Simulation summary

Crystal; Symmetry; Theory; Result
ordered Zr0.5Ti0.5Co; Fm-3m; DFT (r2SCAN); "first-neighbor distance r(Ti–Co) 2.69 angstrom; first-neighbor distance r(Zr–Co) 2.69 angstrom"
hafnium nickel phosphide Hf3Ni7P4; C2/m; DFT (r2SCAN); "reflectance at 450 nm 46 %; reflectance at 550 nm 49 %; reflectance at 633 nm 50 %; reflectance at 650 nm 50 %"
nickel iridium germanide NiIr2Ge3; R-3c; DFT (r2SCAN); "first-neighbor distance r(Ir–Ge) 2.47 angstrom; first-neighbor distance r(Ni–Ge) 2.50 angstrom"
rubidium dysprosium scandium selenide Rb3DySc2Se6; C2/m; r²SCAN+rVV10; "mean Bader effective charge Q_B of Rb 0.78 e; mean Bader effective charge Q_B of Dy 1.89 e; mean Bader effective charge Q_B of Sc 1.83 e; mean Bader effective charge Q_B of Se -1.32 e"
barium bismuth bromide Ba4BiBr3; Cmmm; r²SCAN+rVV10; "reflectance at 450 nm 18 %; reflectance at 550 nm 17 %; reflectance at 633 nm 11 %; reflectance at 650 nm 11 %"
RaAl2Si2O8; P-3; r²SCAN shifted to the HSE06 gap; "refractive index in the long-wavelength limit 1.56; ε_inf 2.45; refractive index at 589 nm 1.58; long-wavelength Δn 0.006; birefringence at a wavelength of 589 nm 0.007; Abbe number V_d 74"
Ba3Ga2Sn2 intermetallic; Immm; DFT (r2SCAN); B_0 34 GPa
strontium zinc phosphide Sr2ZnP2; Cmc2_1; hybrid DFT (HSE06); theoretical band gap E_g 1.54 eV
C6H18I4N2Pb; P21/c; r²SCAN+rVV10; "⟨V_Bader⟩(N) 13.2 Å³; ⟨V_Bader⟩(H) 5.7 Å³; ⟨V_Bader⟩(Pb) 26.6 Å³; ⟨V_Bader⟩(C) 8.2 Å³; ⟨V_Bader⟩(I) 52.9 Å³"
C4H5IN4O2; P-1; hybrid DFT (HSE06); "theoretical minimum direct energy gap 3.51 eV; theoretical energy gap including spin-orbit interaction 3.24 eV; theoretical lowest direct bandgap including spin-orbit interaction 3.38 eV"
MnFe2Sn3 intermetallic; Cmmm; DFT (r2SCAN); "smallest iron–iron separation d_min 2.66 angstrom; first-neighbor distance r(Mn–Sn) 2.66 angstrom; first-neighbor distance r(Fe–Sn) 2.68 angstrom"
nickel cobalt germanide Ni2CoGe; I4/mmm; DFT (r2SCAN); "perceptual lightness L* 83; colour parameter a* 1; yellowness (b*) 6; chroma C* 6"
Ti6Ga5Al; C2/m; DFT (r2SCAN); average volume per atom 15.5 A^3/atom
silver bismuth copper fluoride Ag2BiCuF8; P-1; r²SCAN+U; average volume per atom 14.1 A^3/atom
silver manganese neptunium sulfide AgMnNpS4; Imma; DFT (r2SCAN); "mean Bader effective charge Q_B of Ag 0.47 e; mean Bader effective charge Q_B of Mn 1.33 e; mean Bader effective charge Q_B of Np 2.03 e; mean Bader effective charge Q_B of S -0.96 e"
CaWF5; C2/c; r²SCAN+U; "mean Bader effective charge Q_B of Ca 1.71 e; mean Bader effective charge Q_B of W 2.24 e; mean Bader effective charge Q_B of F -0.79 e"
NaPtF6; R-3; DFT (r2SCAN); DOS at E_F 0.33 per eV per atom
potassium thallium bromide KTlBr4; Pnna; r²SCAN+rVV10; "band gap pressure coefficient -82.5 meV/GPa; theoretical hydrostatic deformation potential of the gap (dE_g/dlnV) 1.15 eV; theoretical dE_g^dir/d ln V 1.15 eV; hydrostatic bulk modulus 14.0 GPa"
PbAs2O6; P6_3/mcm; DFT (r2SCAN); "mean Bader effective charge Q_B of Pb 1.57 e; mean Bader effective charge Q_B of As 2.86 e; mean Bader effective charge Q_B of O -1.22 e"
PdGaSn intermetallic; F-43m; DFT (r2SCAN); "11 component of the elastic stiffness tensor in Voigt notation 122 GPa; 12 component of the elastic stiffness tensor in Voigt notation 83.0 GPa; 44 component of the elastic stiffness tensor in Voigt notation 28.1 GPa"
Mg16PdAl12 intermetallic; R3m; DFT (r2SCAN); "occupation n_4d per Pd atom 9.5; occupied Pd 4d band center relative to the Fermi level -3.59 eV; occupation n_3p per Al atom 3.0; occupied Al 3p band center relative to the Fermi level -3.27 eV"
lithium indium bromide Li2InBr3; P-4m2; hybrid DFT (HSE06); theoretical band gap E_g 3.59 eV
Ba2HoUO6; I4/m; r²SCAN+U shifted to the HSE06 gap; "ordinary index n_o at 589 nm (E ⊥ c) 2.01; index of refraction for c-polarized light (589 nm) 2.04"
Ti3Ni2Rh intermetallic; P4/mmm; DFT (r2SCAN); "titanium 3d density of states at the Fermi energy per eV per titanium atom 0.99; nickel 3d density of states at the Fermi energy per eV per nickel atom 0.54; rhodium 4d density of states at the Fermi energy per eV per rhodium atom 0.49"